First-principles data

Task: estimate the r²SCAN with HSE06 band edges result for F in an interstitial position (F_{i}) in alpha-quartz SiO2 (remark: a lower state may be missing; the guest may have taken a host atom's site; the host's gap may be too narrow; the carriers probably lie mostly on the host's atoms).
Answer: (+/0) defect level above the top of the valence band 1.29 eV and (+/0) defect level below the bottom of the conduction band 6.50 eV

Q: What does r²SCAN give for a Zn atom (bonded to 4 O; 2.75 Å from the defect) at interstitial H (charge -1; as a hydroxyl; nearest metals Ga at 2.4 Å, In at 2.6 Å, Ga at 2.7 Å, Zn at 2.8 Å and In at 3.3 Å) in amorphous-phase InGaZnO4 (remark: such values missed their lab check; a learned potential made the glass; it may ionize in a larger cell; metals trap two of the electrons, and in HSE06 such forms are almost never as stable as charge +1)?
A: The C_Q(⁶⁷Zn) is 22.6 MHz and the EFG asymmetry parameter η is 0.80.

Q: What does RPBE on rescaled rev-vdW-DF2 geometries give for W in place of one Mo atom 0.7 Å below the stepped Mo(321) surface (remark: the same calculation in rev-vdW-DF2 missed its lab check on pure metals)?
A: The E_f(W_Mo) with respect to solid W and Mo is 0.17 eV and the E_segr from a like site at 4.0 Å depth to this site (negative if exothermic) is 0.16 eV.

Task: estimate the optB88-vdW//r²SCAN+rVV10 result for the reaction O-H* + HfCp(NMe2)3 → O-Hf(C5H5)(NMe2)2* + HNMe2 (HfCp(NMe2)3 = (cyclopentadienyl)tris(dimethylamido)hafnium) at a full inhibitor layer of HCOOH (bound by HCOOH + OH* → CHO2* + H2O; 6.7 per nm²), less one molecule per cell, on a-HfO2 (6.7 OH/nm²) (1.19 nm² periodic slab model) (remark: not checked against measurements; a surface atom is drawn up, over an unknown barrier; one patch of a glass that a learned potential made; other bonds change too).
Answer: ΔEr for forming the adsorbed products from the non-interacting reactants -1.10 eV and E(separated products) − E(separated reactants) -0.68 eV